First-principles data

Formula & Symmetry & Theory & Result \\
\hline
BaMg2F6 & P4/mmm & r2SCAN & B_0 79 GPa \\
VK2As2 & #72 & r2SCAN & atomic volume 30 Å^3/atom \\
CoRe3Zr2 & #166 & r2SCAN & magnetization M 0.3 μB/atom \\
magnesium hexafluorozirconate (MgZrF6) & #63 & r2SCAN & ρ_calc 2.75 g/cm³; signed distance to the hull of all other phases (positive above) 46 meV atom⁻¹; cohesive energy per atom 5.51 eV atom⁻¹ \\